Simulation summary

Q: What does DFT-r2SCAN give for Ni5Si3 [P63/mcm, No. 193]?
A: The average volume of nickel atoms by Bader partitioning is 11.3 Å³ and the average volume of silicon atoms by Bader partitioning is 10.8 Å³.

Q: What does DFT-r2SCAN give for Y2IrCu3Ga4 [P-4m2, No. 115]?
A: The average volume of yttrium atoms by Bader partitioning is 15.7 Å³, the average volume of iridium atoms by Bader partitioning is 23.5 Å³, the average volume of copper atoms by Bader partitioning is 16.1 Å³ and the average volume of gallium atoms by Bader partitioning is 16.5 Å³.

Q: What does DFT-r2SCAN give for LaY2Ag [P4mm, No. 99]?
A: The average volume of lanthanum atoms by Bader partitioning is 32.3 Å³, the average volume of yttrium atoms by Bader partitioning is 27.1 Å³ and the average volume of silver atoms by Bader partitioning is 32.5 Å³.

Q: What does r2SCAN+U give for SrFeP2O7 [P21/c, No. 14]?
A: The average volume of strontium atoms by Bader partitioning is 16.9 Å³, the average volume of iron atoms by Bader partitioning is 10.9 Å³, the average volume of phosphorus atoms by Bader partitioning is 2.8 Å³ and the average volume of oxygen atoms by Bader partitioning is 15.4 Å³.

Task: estimate the DFT-r2SCAN result for Fe2AuAl [I4/mmm, No. 139].
Answer: average volume of iron atoms by Bader partitioning 12.5 Å³, average volume of gold atoms by Bader partitioning 22.9 Å³ and average volume of aluminum atoms by Bader partitioning 7.4 Å³

Q: What does r2SCAN+rVV10 give for La8GeAs5 [I-4, No. 82]?
A: The average volume of lanthanum atoms by Bader partitioning is 24.2 Å³, the average volume of germanium atoms by Bader partitioning is 33.5 Å³ and the average volume of arsenic atoms by Bader partitioning is 32.6 Å³.

Task: estimate the DFT-r2SCAN result for NiCu2Au2 [C2/m, No. 12].
Answer: average volume of nickel atoms by Bader partitioning 11.3 Å³, average volume of copper atoms by Bader partitioning 11.2 Å³ and average volume of gold atoms by Bader partitioning 17.6 Å³

Task: estimate the r2SCAN+rVV10 result for HgP2 [P63/mmc].
Answer: average volume of mercury atoms by Bader partitioning 28.5 Å³ and average volume of phosphorus atoms by Bader partitioning 19.5 Å³

Q: What does DFT-r2SCAN give for LaAg4Zn8 [I4/mmm, No. 139]?
A: The average volume of lanthanum atoms by Bader partitioning is 22.9 Å³, the average volume of silver atoms by Bader partitioning is 18.7 Å³ and the average volume of zinc atoms by Bader partitioning is 15.9 Å³.

Q: What does DFT-r2SCAN give for NaTaN2 [R-3m, No. 166]?
A: The average volume of sodium atoms by Bader partitioning is 7.9 Å³, the average volume of tantalum atoms by Bader partitioning is 9.8 Å³ and the average volume of nitrogen atoms by Bader partitioning is 14.9 Å³.

Task: estimate the DFT-r2SCAN result for Y3Mg3PdSi2 [P-62m].
Answer: average volume of yttrium atoms by Bader partitioning 17.2 Å³, average volume of magnesium atoms by Bader partitioning 7.3 Å³, average volume of palladium atoms by Bader partitioning 45.9 Å³ and average volume of silicon atoms by Bader partitioning 37.1 Å³

Q: What does DFT-r2SCAN give for Ca2Rh5Ge4 [Fmmm, No. 69]?
A: The average volume of calcium atoms by Bader partitioning is 14.2 Å³, the average volume of rhodium atoms by Bader partitioning is 20.7 Å³ and the average volume of germanium atoms by Bader partitioning is 16.8 Å³.

Task: estimate the r2SCAN+rVV10 result for Bi4CdSe7 [P-3m1].
Answer: average volume of bismuth atoms by Bader partitioning 24.1 Å³, average volume of cadmium atoms by Bader partitioning 18.1 Å³ and average volume of selenium atoms by Bader partitioning 31.6 Å³

Task: estimate the DFT-r2SCAN result for Cd2ScTaO6 [P21/c].
Answer: average volume of cadmium atoms by Bader partitioning 13.9 Å³, average volume of scandium atoms by Bader partitioning 8.2 Å³, average volume of tantalum atoms by Bader partitioning 8.8 Å³ and average volume of oxygen atoms by Bader partitioning 12.5 Å³

Task: estimate the r2SCAN+rVV10 result for C6H4Cl2N2O2 [P21/c].
Answer: average volume of carbon atoms by Bader partitioning 9.0 Å³, average volume of hydrogen atoms by Bader partitioning 3.9 Å³, average volume of oxygen atoms by Bader partitioning 15.7 Å³, average volume of nitrogen atoms by Bader partitioning 12.0 Å³ and average volume of chlorine atoms by Bader partitioning 29.4 Å³

Task: estimate the r2SCAN+rVV10 result for Y4GeBi2Se [P2/m].
Answer: average volume of yttrium atoms by Bader partitioning 16.8 Å³, average volume of germanium atoms by Bader partitioning 36.5 Å³, average volume of bismuth atoms by Bader partitioning 42.3 Å³ and average volume of selenium atoms by Bader partitioning 34.0 Å³

Q: What does DFT-r2SCAN give for Yb5Ge4 [Pnma]?
A: The average volume of ytterbium atoms by Bader partitioning is 17.7 Å³ and the average volume of germanium atoms by Bader partitioning is 31.7 Å³.

Q: What does DFT-r2SCAN give for Na2Pt(BO3)2 [R-3, No. 148]?
A: The average volume of sodium atoms by Bader partitioning is 7.8 Å³, the average volume of platinum atoms by Bader partitioning is 12.3 Å³, the average volume of boron atoms by Bader partitioning is 1.6 Å³ and the average volume of oxygen atoms by Bader partitioning is 13.6 Å³.

Task: estimate the DFT-r2SCAN result for YRhPdZn [F-43m, No. 216].
Answer: average volume of yttrium atoms by Bader partitioning 13.2 Å³, average volume of rhodium atoms by Bader partitioning 20.8 Å³, average volume of palladium atoms by Bader partitioning 19.9 Å³ and average volume of zinc atoms by Bader partitioning 14.0 Å³

Q: What does r2SCAN+rVV10 give for C20H18S2 [Cmc21, No. 36]?
A: The average volume of carbon atoms by Bader partitioning is 11.0 Å³, the average volume of hydrogen atoms by Bader partitioning is 6.4 Å³ and the average volume of sulfur atoms by Bader partitioning is 25.3 Å³.

Task: estimate the r2SCAN+U+rVV10 result for CuBr2·4H2O [P21/c, No. 14].
Answer: average volume of copper atoms by Bader partitioning 11.5 Å³, average volume of oxygen atoms by Bader partitioning 16.8 Å³, average volume of hydrogen atoms by Bader partitioning 1.8 Å³ and average volume of bromine atoms by Bader partitioning 35.9 Å³

Task: estimate the DFT-r2SCAN result for ScTi2Pt2In3 [Amm2, No. 38].
Answer: average volume of scandium atoms by Bader partitioning 10.8 Å³, average volume of titanium atoms by Bader partitioning 11.1 Å³, average volume of platinum atoms by Bader partitioning 24.5 Å³ and average volume of indium atoms by Bader partitioning 22.8 Å³

Q: What does DFT-r2SCAN give for FeIrAs6 [C2/m, No. 12]?
A: The average volume of iron atoms by Bader partitioning is 11.5 Å³, the average volume of iridium atoms by Bader partitioning is 19.2 Å³ and the average volume of arsenic atoms by Bader partitioning is 19.6 Å³.

Q: What does r2SCAN+rVV10 give for K3Pa2PuSe6 [C2/m]?
A: The average volume of potassium atoms by Bader partitioning is 21.1 Å³, the average volume of protactinium atoms by Bader partitioning is 22.5 Å³, the average volume of plutonium atoms by Bader partitioning is 22.7 Å³ and the average volume of selenium atoms by Bader partitioning is 36.7 Å³.